a-InGaZnO4 (cooling rate 270 K/ps), O atom (neighbours Ga at 1.82 Å (which has 4 O), Ga at 1.88 Å (4 O), In at 2.28 Å (6 O); 2.59 Å from the defect) at an O vacancy (charge 0; the missing O was bonded to 2 In and 1 Ga; nearest metals In at 1.7 Å, In at 2.1 Å, Ga at 2.4 Å, Ga at 3.1 Å and Ga at 3.4 Å), broadening = 1 eV, energy calibrated to expt. ZnO peak
functional: r²SCAN with half a core hole
remark: such values missed their lab check; a learned potential made the glass; the structure isn't a minimum in HSE06
onset of the O K-edge absorption (where the cross-section reaches 0.25 Mb): 532.45 eV
centroid of the O K-edge absorption (over 528 to 548 eV): 538.61 eV
peak energy of the O K-edge absorption (1st of 3 peaks): 534.6 eV
peak energy of the O K-edge absorption (2nd of 3 peaks): 535.8 eV
peak energy of the O K-edge absorption (3rd of 3 peaks): 545.9 eV